Calculated properties

MgZnO2 [R-3m] / SCAN (remark: doubtful: it includes the strain energy of another functional's geometry) / formation energy: -2.30 eV per atom
IrCu [R-3m], relaxed from the CuPt structure type / PBEsol / formation energy: 0.11 eV per atom
Sc3TlN [Pm-3m] / MACE-MPA-0 (machine-learned potential) / formation energy: -1.08 eV per atom
ZrTi4N5 [R-3m] / r2SCAN / formation energy: -1.91 eV per atom